We ran DFT (r2SCAN) on an O atom (bonded to 4 Zn; 3.08 Å from the defect) at an O vacancy (charge 0; the missing O was bonded to 4 Zn; nearest metals Zn at 1.7 Å, Zn at 1.8 Å, Zn at 1.9 Å, Zn at 2.1 Å and Zn at 3.2 Å) in amorphous oxide of In and Zn in the atomic ratio 1:5 (remark: not checked against measurements; a learned potential made the glass; it may ionize in a larger cell; with the core hole its sign may differ) and found that its initial-state O 1s binding-energy shift (relative to its element's mean in the defect-free film) is 0.15 eV and its initial-state O 1s binding-energy shift (relative to the same atom without the defect) is 0.07 eV.
When an O atom (of a hydroxyl; neighbours In at 2.21 Å (which has 6 O), In at 2.23 Å (6 O), In at 2.29 Å (6 O); H at 0.972 Å; 0.97 Å from the defect) at interstitial H (charge +1; as a hydroxyl; nearest metals In at 2.6 Å, In at 2.6 Å, In at 2.6 Å, Ga at 2.7 Å and In at 2.8 Å) in a-InGaZnO (In:Ga:Zn = 3:1:1) is calculated with DFT (r2SCAN) (remark: not checked against measurements; a learned potential made the glass; includes a lasting rearrangement of the glass; without the cell's charged background, about 0.2 eV higher per unit of positive charge; with the core hole its sign may differ), the initial-state O 1s binding-energy shift (relative to its element's mean in the defect-free film) is 0.98 eV and the initial-state O 1s binding-energy shift (relative to the same atom without the defect) is 1.32 eV.
We ran DFT (r2SCAN) on an O atom (bonded to 2 Ga and 1 Zn; 3.02 Å from the defect) at interstitial H (charge -1; as H on metal; nearest metals Ga at 1.6 Å, Zn at 1.7 Å, Zn at 2.8 Å, Ga at 3.1 Å and Zn at 3.4 Å) in amorphous Ga-Zn oxide (Ga:Zn = 1:2) (remark: not checked against measurements; a learned potential made the glass; usually not the lowest form at this charge; includes a lasting rearrangement of the glass; without the cell's charged background, about 0.2 eV higher per unit of positive charge; with the core hole its sign may differ) and found that its initial-state O 1s binding-energy shift (relative to its element's mean in the defect-free film) is 0.21 eV and its initial-state O 1s binding-energy shift (relative to the same atom without the defect) is -0.19 eV.
When an O atom (bonded to 4 In; 2.90 Å from the defect) at interstitial H (charge -1; as a hydroxyl; nearest metals In at 2.5 Å, In at 2.6 Å, In at 2.8 Å, In at 2.9 Å and In at 3.0 Å) in non-crystalline In2O3 is calculated with DFT (r2SCAN) (remark: not checked against measurements; a learned potential made the glass; it may ionize in a larger cell; metals trap two of the electrons, and in HSE06 such forms are almost never as stable as charge +1; includes a lasting rearrangement of the glass; without the cell's charged background, about 0.2 eV higher per unit of positive charge; with the core hole its sign may differ), the initial-state O 1s binding-energy shift (relative to its element's mean in the defect-free film) is 0.14 eV and the initial-state O 1s binding-energy shift (relative to the same atom without the defect) is -0.09 eV.
When an O atom (bonded to 1 In and 2 Ga; 3.50 Å from the defect) at interstitial H (charge +1; as a hydroxyl; nearest metals Ga at 2.4 Å, Ga at 2.7 Å, In at 2.8 Å, In at 2.8 Å and In at 2.8 Å) in amorphous oxide of In and Ga in the atomic ratio 1:1 is calculated with DFT (r2SCAN) (remark: not checked against measurements; a learned potential made the glass; without the cell's charged background, about 0.2 eV higher per unit of positive charge; with the core hole its sign may differ), the initial-state O 1s binding-energy shift (relative to its element's mean in the defect-free film) is 0.27 eV and the initial-state O 1s binding-energy shift (relative to the same atom without the defect) is 0.07 eV.
When an O atom (bonded to 3 In and 1 Ga; 3.16 Å from the defect) at interstitial H (charge +1; as a hydroxyl; nearest metals Zn at 2.3 Å, In at 2.4 Å, Ga at 2.6 Å, In at 2.6 Å and Ga at 2.8 Å) in a-InGaZnO (In:Ga:Zn = 1:2:1) is calculated with DFT (r2SCAN) (remark: not checked against measurements; a learned potential made the glass; without the cell's charged background, about 0.2 eV higher per unit of positive charge; with the core hole its sign may differ), the initial-state O 1s binding-energy shift (relative to its element's mean in the defect-free film) is 0.03 eV and the initial-state O 1s binding-energy shift (relative to the same atom without the defect) is 0.30 eV.
When an O atom (bonded to 1 In and 2 Zn; 3.87 Å from the defect) at an O vacancy (charge +2; the missing O was bonded to 1 In, 1 Ga and 1 Zn; nearest metals Ga at 1.9 Å, Zn at 2.0 Å, In at 2.6 Å, Ga at 3.3 Å and Ga at 3.3 Å) in a-InGaZnO (In:Ga:Zn = 2:1:2) is calculated with DFT (r2SCAN) (remark: not checked against measurements; a learned potential made the glass; includes a lasting rearrangement of the glass; without the cell's charged background, about 0.2 eV higher per unit of positive charge; with the core hole its sign may differ), the initial-state O 1s binding-energy shift (relative to its element's mean in the defect-free film) is -0.18 eV and the initial-state O 1s binding-energy shift (relative to the same atom without the defect) is 0.08 eV.
We ran DFT (r2SCAN) on an O atom (bonded to 1 In and 3 Ga; 3.03 Å from the defect) at an O vacancy holding one H (charge +1; as H on metal; the missing O was bonded to 1 In and 2 Ga; nearest metals Ga at 2.1 Å, In at 2.5 Å, Ga at 2.6 Å, Ga at 3.2 Å and Ga at 3.4 Å) in a-InGaZnO (In:Ga:Zn = 1:4:1) (remark: not checked against measurements; a learned potential made the glass; without the cell's charged background, about 0.2 eV higher per unit of positive charge; with the core hole its sign may differ) and found that its initial-state O 1s binding-energy shift (relative to its element's mean in the defect-free film) is 0.60 eV and its initial-state O 1s binding-energy shift (relative to the same atom without the defect) is 0.10 eV.
When an O atom (neighbours Ga at 1.87 Å (which has 4 O), Ga at 1.94 Å (4 O), Zn at 2.06 Å (3 O), Zn at 2.07 Å (5 O); 3.0 Å from the defect) at an O vacancy (charge 0; the missing O was bonded to 2 Ga and 1 Zn; nearest metals Zn at 1.3 Å, Ga at 1.6 Å, Ga at 2.8 Å, Ga at 3.2 Å and Ga at 3.5 Å) in amorphous Ga-Zn oxide (Ga:Zn = 2:1) is calculated with DFT (r2SCAN) (remark: not checked against measurements; a learned potential made the glass; includes a lasting rearrangement of the glass; with the core hole its sign may differ), the initial-state O 1s binding-energy shift (relative to its element's mean in the defect-free film) is 0.33 eV and the initial-state O 1s binding-energy shift (relative to the same atom without the defect) is 0.92 eV.
We ran DFT (r2SCAN) on an O atom (bonded to 3 Ga; 2.76 Å from the defect) at interstitial H (charge +1; as a hydroxyl; nearest metals Ga at 2.4 Å, Ga at 2.6 Å, In at 2.7 Å, Ga at 2.8 Å and Ga at 3.0 Å) in a-InGaZnO (In:Ga:Zn = 2:3:1) (remark: not checked against measurements; a learned potential made the glass; without the cell's charged background, about 0.2 eV higher per unit of positive charge; with the core hole its sign may differ) and found that its initial-state O 1s binding-energy shift (relative to its element's mean in the defect-free film) is 0.15 eV and its initial-state O 1s binding-energy shift (relative to the same atom without the defect) is 0.00 eV.
We ran DFT (r2SCAN) on an O atom (bonded to 1 In and 2 Ga; to 2 In and 2 Ga without the defect; 3.04 Å from the defect) at an O vacancy holding two H (charge 0; as two H on metals; the missing O was bonded to 3 In and 1 Zn; nearest metals In at 2.2 Å, Zn at 2.2 Å, In at 2.3 Å, In at 2.5 Å and Ga at 3.2 Å) in a-InGaZnO (In:Ga:Zn = 4:1:1) (remark: not checked against measurements; a learned potential made the glass; with the core hole its sign may differ) and found that its initial-state O 1s binding-energy shift (relative to its element's mean in the defect-free film) is -0.26 eV and its initial-state O 1s binding-energy shift (relative to the same atom without the defect) is -0.10 eV.
We ran DFT (r2SCAN) on an O atom (bonded to 2 Ga and 2 Zn; 2.73 Å from the defect) at interstitial H (charge +1; as a hydroxyl; nearest metals Ga at 2.2 Å, Zn at 2.4 Å, Zn at 2.6 Å, Ga at 2.9 Å and In at 2.9 Å) in a-InGaZnO (In:Ga:Zn = 2:1:3) (remark: not checked against measurements; a learned potential made the glass; without the cell's charged background, about 0.2 eV higher per unit of positive charge; with the core hole its sign may differ) and found that its initial-state O 1s binding-energy shift (relative to its element's mean in the defect-free film) is -0.53 eV and its initial-state O 1s binding-energy shift (relative to the same atom without the defect) is 0.00 eV.
When an O atom (bonded to 1 In and 3 Zn; 2.74 Å from the defect) at an O vacancy holding one H (charge +1; as H on metal; the missing O was bonded to 1 In and 2 Zn; nearest metals Zn at 1.9 Å, In at 1.9 Å, Zn at 2.4 Å, In at 3.4 Å and In at 3.5 Å) in amorphous oxide of In and Zn in the atomic ratio 2:1 is calculated with DFT (r2SCAN) (remark: not checked against measurements; a learned potential made the glass; without the cell's charged background, about 0.2 eV higher per unit of positive charge; with the core hole its sign may differ), the initial-state O 1s binding-energy shift (relative to its element's mean in the defect-free film) is -0.13 eV and the initial-state O 1s binding-energy shift (relative to the same atom without the defect) is 0.17 eV.
When an O atom (bonded to 4 Zn; 2.96 Å from the defect) at an O vacancy holding one H (charge +1; as H on metal; the missing O was bonded to 1 Ga and 2 Zn; nearest metals Zn at 1.7 Å, Zn at 1.9 Å, Ga at 2.4 Å, Zn at 2.8 Å and Zn at 2.8 Å) in amorphous oxide of Ga and Zn in the atomic ratio 1:5 is calculated with DFT (r2SCAN) (remark: not checked against measurements; a learned potential made the glass; without the cell's charged background, about 0.2 eV higher per unit of positive charge; with the core hole its sign may differ), the initial-state O 1s binding-energy shift (relative to its element's mean in the defect-free film) is 0.06 eV and the initial-state O 1s binding-energy shift (relative to the same atom without the defect) is -0.11 eV.
When an O atom (bonded to 3 In and 1 Ga; 2.67 Å from the defect) at an O vacancy holding one H (charge +1; as H on metal; the missing O was bonded to 3 In and 1 Ga; nearest metals In at 2.1 Å, In at 2.1 Å, Ga at 2.4 Å, In at 2.6 Å and In at 3.6 Å) in amorphous oxide of In and Ga in the atomic ratio 3:1 is calculated with DFT (r2SCAN) (remark: not checked against measurements; a learned potential made the glass; without the cell's charged background, about 0.2 eV higher per unit of positive charge; with the core hole its sign may differ), the initial-state O 1s binding-energy shift (relative to its element's mean in the defect-free film) is 0.21 eV and the initial-state O 1s binding-energy shift (relative to the same atom without the defect) is 0.13 eV.
We ran DFT (r2SCAN) on an O atom (neighbours Zn at 1.89 Å (which has 3 O), Zn at 2.07 Å (4 O), In at 2.29 Å (6 O), In at 2.32 Å (5 O); 2.3 Å from the defect) at an O vacancy (charge 0; the missing O was bonded to 5 Zn; nearest metals Zn at 1.7 Å, Zn at 1.8 Å, Zn at 2.0 Å, Zn at 2.1 Å and Zn at 2.5 Å) in amorphous In-Zn oxide (In:Zn = 1:2) (remark: not checked against measurements; a learned potential made the glass; it may ionize in a larger cell; with the core hole its sign may differ) and found that its initial-state O 1s binding-energy shift (relative to its element's mean in the defect-free film) is 0.26 eV and its initial-state O 1s binding-energy shift (relative to the same atom without the defect) is 0.38 eV.
When an O atom (bonded to 3 Ga; 2.37 Å from the defect) at an O vacancy holding two H (charge 0; as two H on metals; the missing O was bonded to 3 Ga; nearest metals Ga at 1.6 Å, Ga at 2.0 Å, Ga at 2.1 Å, Ga at 3.0 Å and Ga at 3.6 Å) in amorphous Ga2O3 is calculated with DFT (r2SCAN) (remark: not checked against measurements; a learned potential made the glass; with the core hole its sign may differ), the initial-state O 1s binding-energy shift (relative to its element's mean in the defect-free film) is 0.15 eV and the initial-state O 1s binding-energy shift (relative to the same atom without the defect) is -0.23 eV.
When an O atom (bonded to 2 Ga and 2 Zn; 3.73 Å from the defect) at an O vacancy with one H 3.7 Å away (charge -1; as H on metal; the missing O was bonded to 1 Ga and 3 Zn; the metals nearest to the vacant site are Ga at 1.3 Å, Ga at 1.7 Å, Zn at 2.3 Å, Zn at 3.3 Å and Zn at 3.4 Å) in amorphous In-Ga-Zn oxide (In:Ga:Zn = 1:3:6) is calculated with DFT (r2SCAN) (remark: not checked against measurements; a learned potential made the glass; metals trap two of the electrons, and in HSE06 such forms are almost never as stable as charge +1; without the cell's charged background, about 0.2 eV higher per unit of positive charge; with the core hole its sign may differ), the initial-state O 1s binding-energy shift (relative to its element's mean in the defect-free film) is 0.64 eV and the initial-state O 1s binding-energy shift (relative to the same atom without the defect) is 0.15 eV.
When an O atom (bonded to 2 In and 2 Ga; 3.04 Å from the defect) at an O vacancy holding two H (charge +2; as one H on metal and a hydroxyl; the missing O was bonded to 3 Ga; nearest metals Ga at 1.8 Å, Ga at 2.3 Å, Ga at 2.7 Å, Ga at 3.0 Å and Ga at 3.0 Å) in amorphous oxide of In and Ga in the atomic ratio 1:2 is calculated with DFT (r2SCAN) (remark: not checked against measurements; a learned potential made the glass; without the cell's charged background, about 0.2 eV higher per unit of positive charge; with the core hole its sign may differ), the initial-state O 1s binding-energy shift (relative to its element's mean in the defect-free film) is 0.38 eV and the initial-state O 1s binding-energy shift (relative to the same atom without the defect) is -0.08 eV.
When an O atom (bonded to 2 Ga and 1 Zn; 2.82 Å from the defect) at an O vacancy holding one H (charge +1; as H on metal; the missing O was bonded to 2 In, 1 Ga and 1 Zn; nearest metals Ga at 1.8 Å, Zn at 2.1 Å, In at 2.2 Å, In at 2.5 Å and In at 3.4 Å) in a-InGaZnO (In:Ga:Zn = 3:2:1) is calculated with DFT (r2SCAN) (remark: not checked against measurements; a learned potential made the glass; without the cell's charged background, about 0.2 eV higher per unit of positive charge; with the core hole its sign may differ), the initial-state O 1s binding-energy shift (relative to its element's mean in the defect-free film) is 0.26 eV and the initial-state O 1s binding-energy shift (relative to the same atom without the defect) is -0.04 eV.
We ran DFT (r2SCAN) on an O atom (bonded to 3 In and 1 Ga; 3.81 Å from the defect) at an O vacancy (charge +2; the missing O was bonded to 4 In; nearest metals In at 1.8 Å, In at 2.3 Å, In at 2.5 Å, In at 2.8 Å and Ga at 3.5 Å) in amorphous oxide of In and Ga in the atomic ratio 2:1 (remark: not checked against measurements; a learned potential made the glass; includes a lasting rearrangement of the glass; without the cell's charged background, about 0.2 eV higher per unit of positive charge; with the core hole its sign may differ) and found that its initial-state O 1s binding-energy shift (relative to its element's mean in the defect-free film) is 0.48 eV and its initial-state O 1s binding-energy shift (relative to the same atom without the defect) is -0.15 eV.
We ran DFT (r2SCAN) on an O atom (bonded to 2 In and 1 Ga; 3.75 Å from the defect) at interstitial H (charge -1; as a hydroxyl; nearest metals Zn at 2.6 Å, Ga at 2.7 Å, In at 2.7 Å, In at 2.7 Å and Zn at 3.1 Å) in amorphous In-Ga-Zn oxide (In:Ga:Zn = 2:1:1) (remark: not checked against measurements; a learned potential made the glass; it may ionize in a larger cell; metals trap two of the electrons, and in HSE06 such forms are almost never as stable as charge +1; without the cell's charged background, about 0.2 eV higher per unit of positive charge; with the core hole its sign may differ) and found that its initial-state O 1s binding-energy shift (relative to its element's mean in the defect-free film) is -0.04 eV and its initial-state O 1s binding-energy shift (relative to the same atom without the defect) is 0.04 eV.
We ran DFT (r2SCAN) on an O atom (bonded to 3 Ga; 3.78 Å from the defect) at interstitial H (charge +1; as a hydroxyl; nearest metals Ga at 2.4 Å, Ga at 2.5 Å, Ga at 2.6 Å, Ga at 3.0 Å and Ga at 3.4 Å) in amorphous oxide of In and Ga in the atomic ratio 1:5 (remark: not checked against measurements; a learned potential made the glass; without the cell's charged background, about 0.2 eV higher per unit of positive charge; with the core hole its sign may differ) and found that its initial-state O 1s binding-energy shift (relative to its element's mean in the defect-free film) is 0.48 eV and its initial-state O 1s binding-energy shift (relative to the same atom without the defect) is 0.15 eV.
When an O atom (bonded to 1 In and 2 Ga; 3.99 Å from the defect) at an O vacancy holding two H (charge +2; as one H on metal and a hydroxyl; the missing O was bonded to 2 Ga and 2 Zn; nearest metals Zn at 1.5 Å, Ga at 1.9 Å, Zn at 2.2 Å, Ga at 2.3 Å and Ga at 3.3 Å) in a-InGaZnO (In:Ga:Zn = 1:3:2) is calculated with DFT (r2SCAN) (remark: not checked against measurements; a learned potential made the glass; without the cell's charged background, about 0.2 eV higher per unit of positive charge; with the core hole its sign may differ), the initial-state O 1s binding-energy shift (relative to its element's mean in the defect-free film) is 0.51 eV and the initial-state O 1s binding-energy shift (relative to the same atom without the defect) is 0.00 eV.
When an O atom (bonded to 2 Ga and 1 Zn; 3.90 Å from the defect) at interstitial H (charge -1; as H on metal; nearest metals Zn at 1.7 Å, Zn at 1.7 Å, Zn at 2.8 Å, Zn at 3.1 Å and Ga at 3.2 Å) in amorphous oxide of Ga and Zn in the atomic ratio 1:1 is calculated with DFT (r2SCAN) (remark: not checked against measurements; a learned potential made the glass; usually not the lowest form at this charge; without the cell's charged background, about 0.2 eV higher per unit of positive charge; with the core hole its sign may differ), the initial-state O 1s binding-energy shift (relative to its element's mean in the defect-free film) is 0.20 eV and the initial-state O 1s binding-energy shift (relative to the same atom without the defect) is -0.01 eV.
We ran DFT (r2SCAN) on an O atom (bonded to 1 Ga and 3 Zn; to 1 Ga and 2 Zn without the defect; 3.16 Å from the defect) at interstitial H (charge -1; as H on metal; nearest metals Zn at 1.6 Å, In at 2.6 Å, Zn at 2.7 Å, Ga at 3.1 Å and Zn at 3.1 Å) in amorphous In-Ga-Zn oxide (In:Ga:Zn = 5:1:6) (remark: not checked against measurements; a learned potential made the glass; usually not the lowest form at this charge; includes a lasting rearrangement of the glass; without the cell's charged background, about 0.2 eV higher per unit of positive charge; with the core hole its sign may differ) and found that its initial-state O 1s binding-energy shift (relative to its element's mean in the defect-free film) is 0.25 eV and its initial-state O 1s binding-energy shift (relative to the same atom without the defect) is 0.43 eV.
We ran DFT (r2SCAN) on an O atom (bonded to 1 In and 2 Ga; 3.30 Å from the defect) at interstitial H (charge -1; as a hydroxyl; nearest metals Ga at 2.6 Å, Ga at 2.7 Å, In at 2.9 Å, Ga at 3.0 Å and Ga at 3.4 Å) in non-crystalline InGaZnO4 (remark: not checked against measurements; a learned potential made the glass; metals trap two of the electrons, and in HSE06 such forms are almost never as stable as charge +1; includes a lasting rearrangement of the glass; without the cell's charged background, about 0.2 eV higher per unit of positive charge; with the core hole its sign may differ) and found that its initial-state O 1s binding-energy shift (relative to its element's mean in the defect-free film) is 0.19 eV and its initial-state O 1s binding-energy shift (relative to the same atom without the defect) is 0.15 eV.
We ran DFT (r2SCAN) on an O atom (bonded to 4 In; 2.95 Å from the defect) at interstitial H (charge -1; as a hydroxyl; nearest metals Zn at 2.5 Å, In at 2.6 Å, In at 2.6 Å, In at 2.7 Å and In at 3.1 Å) in amorphous oxide of In and Zn in the atomic ratio 5:1 (remark: not checked against measurements; a learned potential made the glass; it may ionize in a larger cell; metals trap two of the electrons, and in HSE06 such forms are almost never as stable as charge +1; includes a lasting rearrangement of the glass; without the cell's charged background, about 0.2 eV higher per unit of positive charge; with the core hole its sign may differ) and found that its initial-state O 1s binding-energy shift (relative to its element's mean in the defect-free film) is 0.09 eV and its initial-state O 1s binding-energy shift (relative to the same atom without the defect) is -0.12 eV.
When an O atom (bonded to 2 In and 1 Zn; to 2 In and 2 Zn without the defect; 3.47 Å from the defect) at an O vacancy with one H 2.0 Å away (charge -1; as H on metal; the missing O was bonded to 1 In and 3 Zn; the metals nearest to the vacant site are In at 1.6 Å, Zn at 1.9 Å, Zn at 2.1 Å, Zn at 2.6 Å and Zn at 3.3 Å) in amorphous In-Zn oxide (In:Zn = 1:1) is calculated with DFT (r2SCAN) (remark: not checked against measurements; a learned potential made the glass; it may ionize in a larger cell; metals trap two of the electrons, and in HSE06 such forms are almost never as stable as charge +1; without the cell's charged background, about 0.2 eV higher per unit of positive charge; with the core hole its sign may differ), the initial-state O 1s binding-energy shift (relative to its element's mean in the defect-free film) is -0.21 eV and the initial-state O 1s binding-energy shift (relative to the same atom without the defect) is -0.34 eV.
We ran DFT (r2SCAN) on an O atom (bonded to 3 Ga; to 3 Ga and 1 Zn without the defect; 3.18 Å from the defect) at interstitial H (charge -1; as a hydroxyl; nearest metals Ga at 2.4 Å, Ga at 2.5 Å, Ga at 2.6 Å, Ga at 3.1 Å and Ga at 3.2 Å) in amorphous oxide of Ga and Zn in the atomic ratio 5:1 (remark: not checked against measurements; a learned potential made the glass; metals trap two of the electrons; includes a lasting rearrangement of the glass; without the cell's charged background, about 0.2 eV higher per unit of positive charge; with the core hole its sign may differ) and found that its initial-state O 1s binding-energy shift (relative to its element's mean in the defect-free film) is 0.10 eV and its initial-state O 1s binding-energy shift (relative to the same atom without the defect) is 0.22 eV.
We ran DFT (r2SCAN) on an O atom (bonded to 1 In and 3 Zn; 3.28 Å from the defect) at an O vacancy (charge +2; the missing O was bonded to 2 In and 2 Zn; nearest metals In at 2.1 Å, Zn at 2.2 Å, In at 2.6 Å, Zn at 2.8 Å and In at 3.4 Å) in a-InGaZnO (In:Ga:Zn = 5:1:3) (remark: not checked against measurements; a learned potential made the glass; without the cell's charged background, about 0.2 eV higher per unit of positive charge; with the core hole its sign may differ) and found that its initial-state O 1s binding-energy shift (relative to its element's mean in the defect-free film) is -0.27 eV and its initial-state O 1s binding-energy shift (relative to the same atom without the defect) is -0.24 eV.
When an O atom (bonded to 1 Ga and 2 Zn; 3.02 Å from the defect) at an O vacancy with one H 3.6 Å away (charge -1; as H on metal; the missing O was bonded to 3 In and 1 Ga; the metals nearest to the vacant site are Zn at 1.5 Å, Ga at 1.6 Å, In at 2.5 Å, Zn at 2.8 Å and Zn at 3.5 Å) in a-InGaZnO (In:Ga:Zn = 3:1:2) is calculated with DFT (r2SCAN) (remark: not checked against measurements; a learned potential made the glass; it may ionize in a larger cell; metals trap two of the electrons, and in HSE06 such forms are almost never as stable as charge +1; without the cell's charged background, about 0.2 eV higher per unit of positive charge; with the core hole its sign may differ), the initial-state O 1s binding-energy shift (relative to its element's mean in the defect-free film) is -0.23 eV and the initial-state O 1s binding-energy shift (relative to the same atom without the defect) is 0.15 eV.